First-principles data

compound, symmetry, case, expt., theory, remark, result
Mg2CdZnTe4, Pm, -, -, PBEsol, -, hole effective mass (harmonic mean over directions) 0.240 m0; modulus of rigidity (Hill average) 14.42 GPa; isotropic Young's modulus in the Voigt–Reuss–Hill (VRH) scheme 38.69 GPa
B3 ZnO, -, sheared by +5.4% between the [001] and [110] axes, "unstrained ZnO (wurtzite, P63mc): hole mass = 0.59 m_e", r2SCAN, -, hole effective mass (harmonic mean over directions) 0.552 m0; E_strain 7.328 meV/atom; shear component of the stress tensor 3.646 GPa
orthorhombic ZrTiO₄, "Pmmn, no. 59", -, -, r2SCAN, doubtful, hole effective mass (harmonic mean over directions) 1.211 m0
orthorhombic BiSbTe₃, "Pmc2₁, no. 26", -, "BiSbTe3 (R-3m): hole mass = 0.14 m_e (single crystal, cyclotron mass, field normal to sample surface, p-type metallic sample, Shubnikov-de Haas oscillations)", PBE, -, hole effective mass (harmonic mean over directions) 0.222 m0
SnHfS4, P-3m1, on the lattice of SnPtS4, -, PBE+D3(BJ), -, hole effective mass (harmonic mean over directions) 0.492 m0
rhombohedral ScBN₂, "R3m, no. 160", -, -, PBE, -, hole effective mass (harmonic mean over directions) 2.795 m0
rhombohedral Sc₅AlN₆, "R32, no. 155", -, -, r2SCAN, -, hole effective mass (harmonic mean over directions) 0.392 m0
Janus SnSSe, "P3m1, no. 156", "(0001) biaxial strain, ε = -1.5%", -, MS2, doubtful, hole effective mass (harmonic mean over directions) 0.472 m0
monoclinic ScGaO₃, "C2/m, no. 12", -, -, PBE, doubtful, hole effective mass (harmonic mean over directions) 1.406 m0
monoclinic Na₃Li₃CdBr₈, "C2/m, no. 12", -, -, PW91, doubtful, hole effective mass (harmonic mean over directions) 1.545 m0
ZrGeSiO6, P2, on the lattice of TiGeSiO6, -, rSCAN, doubtful, hole effective mass (harmonic mean over directions) 2.418 m0
c-BN, -, P = 1.5 GPa, -, MS2, -, hole effective mass (harmonic mean over directions) 0.522 m0